Relaxed structures from a DFT study of interstitial Au at the 1/2⟨110⟩ edge dislocation in Au (Fm-3m)

They can include metastable forms and reference structures, such as a clean host or a free molecule. Learned potentials proposed many of the starting structures, and made any amorphous part.

The defect in the dipole's cell (Au745), relaxed in PBEsol with the first 504 atoms held:
745
Lattice="45.2454 0 0 0.075 28.1256 2.5003 0 0 10.0012" pbc="T T T"
Au 8.725 1.284 0.74
Au 23.876 1.319 0.722
Au 11.742 1.388 0.701
Au 14.77 1.437 0.68
Au 17.816 1.442 0.676
Au 20.855 1.407 0.688
Au 36.059 7.801 0.727
Au 38.954 7.782 0.73
Au 41.85 7.791 0.73
Au 44.748 7.834 0.726
Au 2.397 7.917 0.72
Au 30.279 7.947 0.721
Au 33.164 7.853 0.723
Au 5.265 8.04 0.729
Au 27.429 8.082 0.746
Au 2.692 1.002 0.824
Au 5.706 1.143 0.784
Au 26.898 1.184 0.766
Au 8.085 8.195 0.786
Au 24.631 8.24 0.828
Au 10.857 8.327 0.906
Au 21.872 8.342 0.965
Au 19.122 8.338 1.106
Au 13.607 8.359 1.054
Au 16.362 8.323 1.15
Au 13.216 3.692 1.431
Au 16.287 3.703 1.404
Au 19.368 3.695 1.414
Au 7.133 3.493 1.539
Au 25.469 3.533 1.517
Au 10.166 3.622 1.484
Au 22.427 3.647 1.46
Au 1.121 3.234 1.616
Au 43.388 3.154 1.634
Au 4.117 3.352 1.584
Au 28.494 3.389 1.567
Au 40.397 10.148 1.553
Au 0.866 10.234 1.57
Au 34.683 10.187 1.561
Au 37.539 10.153 1.553
Au 43.256 10.17 1.56
Au 3.706 10.35 1.588
Au 31.834 10.263 1.575
Au 29.002 10.393 1.602
Au 6.524 10.511 1.628
Au 26.188 10.561 1.65
Au 9.333 10.673 1.691
Au 23.378 10.706 1.72
Au 3.58 17.543 1.659
Au 6.395 17.71 1.705
Au 9.23 17.838 1.727
Au 12.082 17.915 1.736
Au 14.941 17.947 1.742
Au 17.8 17.95 1.741
Au 20.657 17.926 1.733
Au 23.508 17.863 1.718
Au 12.148 10.764 1.77
Au 14.959 10.774 1.836
Au 17.758 10.766 1.849
Au 20.563 10.766 1.799
Au 14.734 5.961 2.128
Au 17.836 5.956 2.11
Au 11.62 5.932 2.216
Au 20.948 5.943 2.174
Au 27.104 5.74 2.337
Au 8.536 5.837 2.303
Au 24.056 5.868 2.272
Au 38.944 5.437 2.425
Au 33.065 5.519 2.405
Au 41.877 5.451 2.424
Au 44.818 5.5 2.414
Au 2.53 5.586 2.391
Au 30.101 5.614 2.378
Au 5.511 5.705 2.356
Au 44.653 12.575 2.41
Au 2.242 12.672 2.435
Au 22.379 27.209 2.439
Au 13.37 27.258 2.431
Au 16.373 27.289 2.425
Au 19.377 27.273 2.427
Au 5.064 12.825 2.466
Au 27.656 12.873 2.475
Au 7.881 12.995 2.504
Au 24.837 13.035 2.514
Au 10.707 13.117 2.546
Au 4.35 26.916 2.527
Au 7.366 27.061 2.485
Au 25.385 27.099 2.469
Au 10.372 27.181 2.451
Au 22.01 13.134 2.558
Au 13.537 13.169 2.586
Au 16.361 13.175 2.608
Au 19.182 13.169 2.596
Au 4.832 20.02 2.564
Au 7.691 20.152 2.58
Au 10.581 20.245 2.574
Au 13.479 20.298 2.568
Au 16.376 20.317 2.565
Au 19.271 20.307 2.564
Au 22.166 20.265 2.566
Au 10.233 1.343 3.22
Au 25.387 1.255 3.243
Au 13.253 1.419 3.188
Au 16.292 1.444 3.176
Au 19.338 1.43 3.18
Au 22.366 1.37 3.203
Au 34.611 7.822 3.225
Au 37.507 7.788 3.229
Au 40.402 7.783 3.231
Au 43.299 7.808 3.229
Au 0.952 7.87 3.223
Au 31.719 7.895 3.221
Au 3.836 7.973 3.221
Au 28.848 8.009 3.228
Au 6.682 8.115 3.25
Au 1.189 0.941 3.341
Au 4.198 1.07 3.305
Au 7.216 1.216 3.263
Au 26.023 8.162 3.279
Au 9.475 8.27 3.34
Au 0.808 15.003 3.265
Au 3.63 15.142 3.306
Au 6.448 15.313 3.343
Au 26.282 15.355 3.34
Au 23.248 8.304 3.393
Au 9.273 15.454 3.371
Au 12.109 15.536 3.394
Au 20.619 15.545 3.396
Au 23.454 15.48 3.37
Au 14.947 15.566 3.411
Au 17.783 15.567 3.412
Au 6.047 22.423 3.434
Au 9.021 22.534 3.402
Au 11.973 22.612 3.381
Au 20.78 22.63 3.375
Au 23.728 22.563 3.391
Au 14.911 22.654 3.371
Au 17.844 22.66 3.369
Au 12.233 8.358 3.48
Au 20.498 8.352 3.541
Au 3.036 22.29 3.481
Au 14.983 8.34 3.616
Au 17.743 8.322 3.647
Au 14.748 3.701 3.913
Au 17.829 3.701 3.905
Au 20.9 3.68 3.934
Au 26.984 3.461 4.044
Au 8.648 3.562 4.013
Au 23.95 3.597 3.988
Au 11.689 3.666 3.956
Au 44.876 3.189 4.128
Au 2.616 3.289 4.102
Au 5.622 3.421 4.063
Au 38.968 10.148 4.053
Au 33.257 10.219 4.068
Au 36.11 10.166 4.057
Au 41.827 10.155 4.056
Au 44.685 10.196 4.064
Au 2.288 10.285 4.078
Au 30.415 10.321 4.086
Au 5.117 10.426 4.105
Au 27.593 10.475 4.123
Au 2.176 17.46 4.127
Au 7.929 10.596 4.157
Au 24.784 10.642 4.183
Au 10.74 10.73 4.23
Au 4.986 17.629 4.186
Au 7.81 17.78 4.218
Au 24.928 17.812 4.209
Au 10.655 17.883 4.233
Au 13.511 17.936 4.24
Au 19.228 17.942 4.238
Au 22.084 17.901 4.227
Au 16.371 17.952 4.243
Au 4.433 24.638 4.248
Au 7.445 24.777 4.207
Au 10.434 24.886 4.177
Au 22.317 24.912 4.167
Au 13.409 24.956 4.161
Au 16.376 24.985 4.156
Au 19.343 24.97 4.157
Au 21.971 10.748 4.261
Au 13.555 10.776 4.307
Au 19.159 10.769 4.331
Au 16.359 10.767 4.351
Au 16.286 5.958 4.608
Au 19.389 5.955 4.633
Au 22.508 5.913 4.725
Au 13.179 5.955 4.667
Au 7.017 5.772 4.833
Au 25.588 5.808 4.809
Au 10.07 5.893 4.764
Au 37.477 5.444 4.924
Au 40.41 5.44 4.926
Au 1.049 5.539 4.904
Au 34.539 5.485 4.914
Au 43.346 5.471 4.921
Au 4.016 5.642 4.875
Au 31.586 5.562 4.893
Au 28.608 5.674 4.86
Au 43.234 12.549 4.899
Au 0.826 12.616 4.923
Au 11.871 27.226 4.939
Au 20.878 27.247 4.931
Au 14.871 27.28 4.927
Au 17.875 27.287 4.926
Au 3.654 12.743 4.95
Au 29.065 12.788 4.957
Au 6.472 12.912 4.985
Au 26.247 12.959 4.994
Au 9.293 13.065 5.025
Au 23.424 13.094 5.036
Au 3.421 19.942 5.036
Au 2.84 26.845 5.049
Au 5.859 26.99 5.006
Au 8.871 27.126 4.967
Au 23.88 27.16 4.952
Au 12.122 13.151 5.067
Au 14.95 13.175 5.101
Au 17.771 13.173 5.106
Au 20.595 13.158 5.079
Au 6.256 20.09 5.077
Au 9.134 20.204 5.078
Au 23.612 20.23 5.068
Au 12.03 20.277 5.071
Au 14.928 20.312 5.066
Au 17.823 20.316 5.064
Au 20.719 20.291 5.065
Au 8.725 1.284 5.741
Au 23.876 1.319 5.722
Au 11.742 1.388 5.702
Au 14.77 1.437 5.68
Au 17.816 1.442 5.676
Au 20.855 1.407 5.689
Au 36.059 7.801 5.728
Au 38.954 7.782 5.73
Au 41.85 7.791 5.731
Au 44.748 7.834 5.727
Au 2.397 7.917 5.721
Au 30.279 7.947 5.722
Au 33.164 7.853 5.723
Au 5.265 8.04 5.729
Au 27.429 8.082 5.746
Au 2.692 1.002 5.825
Au 5.706 1.143 5.785
Au 26.898 1.184 5.767
Au 8.085 8.195 5.787
Au 24.631 8.24 5.829
Au 2.22 15.065 5.786
Au 5.039 15.228 5.826
Au 10.857 8.327 5.907
Au 7.859 15.39 5.858
Au 24.869 15.425 5.856
Au 10.69 15.503 5.884
Au 22.037 15.52 5.884
Au 13.528 15.556 5.904
Au 16.365 15.569 5.914
Au 19.2 15.56 5.907
Au 7.538 22.482 5.917
Au 10.499 22.578 5.89
Au 13.443 22.638 5.875
Au 19.311 22.649 5.871
Au 22.252 22.601 5.881
Au 16.378 22.661 5.87
Au 21.872 8.342 5.966
Au 4.548 22.358 5.955
Au 19.122 8.338 6.106
Au 13.607 8.359 6.054
Au 16.362 8.323 6.15
Au 13.216 3.692 6.431
Au 16.287 3.703 6.404
Au 19.368 3.695 6.415
Au 7.133 3.493 6.54
Au 25.469 3.533 6.517
Au 10.166 3.622 6.485
Au 22.427 3.648 6.46
Au 1.121 3.234 6.617
Au 43.388 3.154 6.635
Au 4.117 3.352 6.585
Au 28.494 3.389 6.568
Au 40.397 10.148 6.554
Au 0.866 10.234 6.57
Au 34.683 10.187 6.562
Au 37.539 10.153 6.554
Au 43.256 10.17 6.56
Au 3.706 10.35 6.589
Au 31.834 10.263 6.576
Au 29.002 10.393 6.602
Au 6.524 10.511 6.628
Au 26.188 10.561 6.65
Au 9.333 10.673 6.692
Au 23.378 10.706 6.721
Au 3.58 17.543 6.66
Au 6.395 17.71 6.705
Au 9.23 17.838 6.727
Au 12.082 17.915 6.737
Au 14.941 17.947 6.742
Au 17.8 17.95 6.742
Au 20.657 17.926 6.733
Au 23.508 17.863 6.719
Au 5.942 24.71 6.727
Au 8.942 24.836 6.69
Au 11.923 24.926 6.667
Au 20.829 24.947 6.661
Au 23.809 24.867 6.678
Au 14.893 24.976 6.658
Au 17.859 24.983 6.656
Au 12.148 10.764 6.77
Au 14.959 10.774 6.837
Au 17.758 10.766 6.85
Au 20.563 10.766 6.8
Au 2.92 24.567 6.774
Au 14.734 5.961 7.129
Au 17.836 5.956 7.11
Au 11.62 5.933 7.217
Au 20.948 5.943 7.175
Au 27.104 5.74 7.338
Au 8.536 5.837 7.304
Au 24.056 5.868 7.272
Au 38.944 5.437 7.426
Au 33.065 5.519 7.405
Au 41.877 5.451 7.425
Au 44.818 5.5 7.414
Au 2.53 5.586 7.392
Au 30.101 5.614 7.378
Au 5.511 5.705 7.356
Au 44.653 12.575 7.411
Au 2.242 12.672 7.436
Au 22.379 27.209 7.44
Au 13.37 27.258 7.432
Au 16.373 27.289 7.426
Au 19.377 27.273 7.427
Au 5.064 12.825 7.467
Au 27.656 12.873 7.475
Au 7.881 12.995 7.505
Au 24.837 13.035 7.515
Au 10.707 13.117 7.547
Au 4.35 26.916 7.527
Au 7.366 27.061 7.486
Au 25.385 27.099 7.47
Au 10.372 27.181 7.452
Au 22.01 13.134 7.559
Au 13.537 13.169 7.587
Au 16.361 13.175 7.608
Au 19.182 13.169 7.597
Au 4.832 20.02 7.564
Au 7.691 20.152 7.581
Au 10.581 20.245 7.575
Au 13.479 20.298 7.568
Au 16.376 20.317 7.565
Au 19.271 20.307 7.565
Au 22.166 20.265 7.567
Au 10.233 1.343 8.22
Au 25.387 1.255 8.244
Au 13.253 1.419 8.188
Au 16.292 1.444 8.177
Au 19.338 1.43 8.18
Au 22.366 1.37 8.203
Au 34.611 7.822 8.226
Au 37.507 7.788 8.23
Au 40.402 7.783 8.231
Au 43.299 7.808 8.229
Au 0.952 7.87 8.224
Au 31.719 7.895 8.221
Au 3.836 7.973 8.222
Au 28.848 8.009 8.229
Au 1.189 0.941 8.341
Au 4.198 1.07 8.306
Au 7.216 1.216 8.263
Au 6.682 8.115 8.25
Au 26.023 8.162 8.279
Au 9.475 8.27 8.34
Au 0.808 15.003 8.265
Au 3.63 15.142 8.307
Au 6.448 15.313 8.344
Au 26.282 15.355 8.34
Au 23.248 8.304 8.393
Au 9.273 15.454 8.372
Au 12.109 15.536 8.395
Au 20.619 15.545 8.397
Au 23.454 15.48 8.37
Au 14.947 15.566 8.411
Au 17.783 15.567 8.413
Au 6.047 22.423 8.435
Au 9.021 22.534 8.402
Au 11.973 22.612 8.381
Au 20.78 22.63 8.375
Au 23.728 22.563 8.391
Au 14.911 22.654 8.372
Au 17.844 22.66 8.37
Au 12.233 8.358 8.481
Au 20.498 8.352 8.541
Au 3.036 22.29 8.481
Au 14.983 8.34 8.616
Au 17.743 8.322 8.647
Au 14.749 3.701 8.913
Au 17.829 3.701 8.905
Au 20.9 3.68 8.934
Au 26.984 3.461 9.044
Au 8.648 3.562 9.013
Au 23.95 3.597 8.989
Au 11.689 3.666 8.957
Au 44.876 3.189 9.128
Au 2.616 3.289 9.102
Au 5.622 3.421 9.064
Au 38.968 10.148 9.053
Au 33.257 10.219 9.068
Au 36.11 10.166 9.057
Au 41.827 10.155 9.056
Au 44.685 10.196 9.065
Au 2.288 10.285 9.078
Au 30.415 10.321 9.087
Au 5.117 10.426 9.106
Au 27.593 10.475 9.123
Au 2.176 17.46 9.128
Au 7.928 10.596 9.157
Au 24.784 10.642 9.183
Au 10.74 10.73 9.23
Au 4.986 17.629 9.186
Au 7.81 17.78 9.219
Au 24.928 17.812 9.209
Au 10.655 17.883 9.233
Au 13.511 17.936 9.24
Au 19.228 17.942 9.238
Au 22.084 17.901 9.227
Au 16.371 17.952 9.243
Au 4.433 24.638 9.249
Au 7.445 24.777 9.207
Au 10.434 24.886 9.177
Au 22.317 24.912 9.168
Au 13.409 24.956 9.161
Au 16.376 24.985 9.156
Au 19.343 24.97 9.158
Au 21.971 10.748 9.261
Au 13.555 10.776 9.308
Au 19.159 10.769 9.332
Au 16.359 10.767 9.352
Au 16.286 5.958 9.609
Au 19.389 5.955 9.633
Au 22.508 5.913 9.726
Au 13.179 5.955 9.667
Au 7.017 5.772 9.833
Au 25.588 5.808 9.81
Au 10.07 5.893 9.765
Au 37.477 5.444 9.924
Au 40.41 5.44 9.926
Au 1.049 5.539 9.905
Au 34.539 5.485 9.914
Au 43.346 5.471 9.921
Au 4.016 5.642 9.875
Au 31.586 5.562 9.893
Au 28.608 5.674 9.86
Au 43.234 12.549 9.9
Au 0.826 12.616 9.923
Au 11.871 27.226 9.94
Au 20.878 27.247 9.932
Au 14.871 27.28 9.928
Au 17.875 27.287 9.926
Au 3.654 12.743 9.951
Au 29.065 12.788 9.958
Au 6.472 12.912 9.985
Au 26.247 12.959 9.995
Au 9.293 13.065 10.026
Au 23.424 13.094 10.037
Au 3.421 19.942 10.036
Au 2.84 26.845 10.049
Au 5.859 26.99 10.006
Au 8.871 27.126 9.967
Au 23.88 27.16 9.953
Au 12.122 13.151 10.068
Au 14.95 13.175 10.101
Au 17.771 13.173 10.107
Au 20.595 13.158 10.08
Au 6.256 20.09 10.078
Au 9.134 20.204 10.079
Au 23.612 20.23 10.069
Au 12.03 20.277 10.071
Au 14.928 20.312 10.066
Au 17.823 20.316 10.065
Au 20.719 20.291 10.066
Au 2.22 15.065 10.787
Au 5.039 15.228 10.826
Au 7.859 15.39 10.859
Au 24.869 15.425 10.856
Au 10.69 15.503 10.884
Au 22.037 15.52 10.884
Au 13.528 15.556 10.905
Au 16.365 15.569 10.915
Au 19.2 15.56 10.907
Au 7.538 22.482 10.917
Au 10.499 22.578 10.89
Au 13.443 22.638 10.875
Au 19.311 22.649 10.872
Au 22.252 22.601 10.882
Au 16.378 22.661 10.87
Au 4.548 22.358 10.956
Au 5.941 24.71 11.727
Au 8.942 24.836 11.691
Au 11.923 24.926 11.668
Au 20.829 24.947 11.661
Au 23.809 24.867 11.679
Au 14.893 24.976 11.658
Au 17.859 24.983 11.656
Au 2.92 24.567 11.774
Au 35.936 0.836 0.804
Au 38.913 0.789 0.828
Au 32.947 0.927 0.792
Au 29.926 1.058 0.782
Au 41.951 0.855 0.867
Au 44.94 0.898 0.851
Au 37.455 3.123 1.615
Au 40.408 3.112 1.628
Au 34.495 3.175 1.604
Au 31.51 3.269 1.584
Au 34.803 17.329 1.552
Au 43.217 17.3 1.565
Au 0.779 17.385 1.606
Au 31.99 17.429 1.597
Au 29.171 17.57 1.646
Au 26.346 17.73 1.688
Au 37.815 22.129 2.181
Au 36.302 19.704 2.274
Au 39.071 19.681 2.3
Au 41.798 19.723 2.34
Au 36.012 5.463 2.418
Au 36.138 12.539 2.4
Au 38.976 12.518 2.391
Au 41.816 12.523 2.393
Au 33.303 12.598 2.418
Au 30.475 12.71 2.442
Au 44.535 19.727 2.433
Au 33.526 19.77 2.361
Au 30.704 19.879 2.438
Au 2.039 19.859 2.506
Au 27.882 20.029 2.509
Au 37.449 26.61 2.538
Au 34.461 26.717 2.483
Au 31.419 26.851 2.499
Au 28.396 26.982 2.495
Au 25.036 20.167 2.552
Au 40.586 26.708 2.614
Au 43.576 26.704 2.604
Au 1.343 26.79 2.577
Au 34.752 14.949 3.243
Au 37.574 14.908 3.221
Au 40.4 14.894 3.218
Au 43.227 14.919 3.238
Au 32.349 22.198 3.178
Au 37.437 0.816 3.31
Au 40.402 0.794 3.333
Au 34.452 0.872 3.299
Au 31.434 0.994 3.288
Au 28.41 1.125 3.278
Au 31.926 15.034 3.272
Au 29.105 15.18 3.308
Au 35.302 22.105 3.269
Au 29.512 22.322 3.338
Au 43.446 0.878 3.372
Au 26.63 22.454 3.377
Au 45.255 22.178 3.607
Au 42.188 22.135 3.717
Au 36.212 17.327 4.038
Au 39.004 17.287 4.017
Au 41.815 17.28 4.039
Au 35.979 3.142 4.111
Au 38.935 3.114 4.123
Au 41.891 3.128 4.129
Au 33.007 3.216 4.093
Au 30.006 3.33 4.077
Au 44.619 17.332 4.086
Au 33.394 17.369 4.068
Au 30.578 17.489 4.12
Au 27.759 17.651 4.168
Au 34.329 24.504 4.198
Au 31.281 24.574 4.203
Au 28.277 24.706 4.204
Au 25.295 24.823 4.191
Au 39.35 22.116 4.298
Au 37.365 24.19 4.252
Au 1.419 24.508 4.315
Au 43.649 24.433 4.384
Au 40.679 24.466 4.427
Au 34.915 19.743 4.821
Au 40.439 19.654 4.831
Au 37.663 19.795 4.761
Au 37.557 12.526 4.893
Au 40.396 12.517 4.891
Au 31.887 12.645 4.929
Au 34.72 12.563 4.907
Au 43.164 19.718 4.885
Au 32.096 19.804 4.89
Au 0.657 19.785 4.972
Au 29.291 19.952 4.979
Au 26.463 20.102 5.034
Au 38.954 26.587 5.022
Au 35.992 26.668 4.996
Au 32.928 26.789 5.002
Au 29.904 26.917 4.997
Au 26.886 27.046 4.985
Au 42.095 26.72 5.131
Au 45.085 26.744 5.098
Au 33.683 22.139 5.53
Au 36.165 14.92 5.727
Au 38.989 14.898 5.715
Au 41.814 14.899 5.728
Au 35.943 0.835 5.809
Au 38.937 0.818 5.836
Au 41.918 0.828 5.847
Au 32.949 0.926 5.787
Au 29.925 1.059 5.785
Au 33.336 14.977 5.755
Au 44.643 14.95 5.751
Au 30.514 15.1 5.791
Au 27.694 15.263 5.825
Au 30.905 22.252 5.809
Au 44.942 0.905 5.862
Au 28.061 22.389 5.864
Au 25.175 22.512 5.889
Au 1.521 22.228 6.039
Au 43.705 22.154 6.159
Au 37.473 22.118 6.368
Au 34.798 17.316 6.541
Au 37.621 17.296 6.516
Au 40.408 17.281 6.529
Au 37.456 3.122 6.621
Au 40.419 3.123 6.629
Au 34.495 3.175 6.602
Au 31.511 3.267 6.585
Au 43.219 17.296 6.561
Au 0.779 17.386 6.606
Au 31.982 17.416 6.596
Au 29.168 17.568 6.647
Au 40.773 22.102 6.555
Au 26.345 17.729 6.69
Au 35.928 24.443 6.694
Au 32.799 24.51 6.703
Au 29.769 24.65 6.706
Au 26.784 24.766 6.698
Au 39.046 24.357 6.811
Au 42.155 24.439 6.939
Au 45.153 24.464 6.856
Au 33.49 19.737 7.343
Au 36.295 19.663 7.273
Au 39.039 19.774 7.27
Au 36.012 5.464 7.418
Au 36.139 12.537 7.398
Au 38.977 12.518 7.39
Au 41.816 12.523 7.395
Au 33.302 12.595 7.418
Au 30.475 12.709 7.444
Au 41.804 19.666 7.363
Au 44.533 19.741 7.427
Au 30.696 19.878 7.448
Au 2.038 19.857 7.507
Au 27.877 20.028 7.512
Au 34.461 26.711 7.493
Au 37.513 26.676 7.517
Au 31.418 26.85 7.497
Au 28.393 26.985 7.495
Au 25.035 20.167 7.553
Au 40.512 26.646 7.571
Au 43.588 26.724 7.625
Au 1.344 26.79 7.578
Au 35.062 22.077 7.768
Au 34.749 14.936 8.24
Au 37.578 14.899 8.219
Au 40.402 14.895 8.22
Au 43.227 14.919 8.239
Au 37.426 0.808 8.327
Au 34.444 0.876 8.294
Au 31.442 0.986 8.285
Au 28.411 1.125 8.281
Au 31.925 15.032 8.275
Au 29.105 15.181 8.309
Au 32.35 22.188 8.265
Au 29.504 22.326 8.341
Au 40.447 0.836 8.354
Au 43.431 0.86 8.356
Au 26.63 22.455 8.384
Au 45.229 22.184 8.592
Au 39.046 22.122 8.862
Au 42.198 22.116 8.884
Au 36.205 17.283 9.027
Au 39.02 17.288 9.013
Au 41.813 17.286 9.046
Au 35.974 3.144 9.11
Au 38.933 3.112 9.127
Au 41.905 3.141 9.135
Au 33.005 3.216 9.095
Au 30.008 3.328 9.075
Au 44.621 17.331 9.085
Au 33.393 17.362 9.074
Au 30.579 17.494 9.124
Au 27.76 17.651 9.171
Au 34.367 24.419 9.175
Au 31.275 24.591 9.199
Au 28.272 24.709 9.204
Au 25.293 24.824 9.193
Au 1.417 24.507 9.313
Au 37.551 24.48 9.259
Au 40.566 24.391 9.393
Au 43.646 24.434 9.403
Au 34.904 19.711 9.8
Au 37.689 19.661 9.774
Au 40.422 19.751 9.803
Au 37.557 12.522 9.893
Au 40.397 12.517 9.891
Au 31.887 12.646 9.931
Au 34.719 12.56 9.908
Au 43.169 19.691 9.894
Au 32.114 19.816 9.907
Au 0.658 19.79 9.969
Au 29.295 19.953 9.981
Au 26.466 20.104 10.036
Au 36.449 22.104 9.971
Au 35.966 26.664 10.007
Au 32.949 26.772 9.98
Au 29.903 26.92 10.001
Au 26.885 27.047 9.988
Au 39.046 26.694 10.087
Au 42.052 26.675 10.098
Au 45.083 26.743 10.103
Au 36.162 14.911 10.73
Au 38.99 14.894 10.717
Au 41.813 14.905 10.729
Au 33.811 22.136 10.735
Au 44.643 14.95 10.752
Au 33.338 14.982 10.759
Au 30.516 15.104 10.791
Au 27.695 15.264 10.826
Au 30.942 22.26 10.782
Au 28.078 22.39 10.868
Au 25.177 22.513 10.889
Au 1.527 22.229 11.026
Au 43.739 22.138 11.208
Au 40.56 22.128 11.334
Au 37.61 17.277 11.518
Au 40.416 17.29 11.524
Au 35.889 24.347 11.677
Au 32.797 24.541 11.684
Au 29.774 24.644 11.704
Au 26.787 24.765 11.7
Au 42.116 24.4 11.89
Au 39.112 24.483 11.905
Au 45.158 24.463 11.859
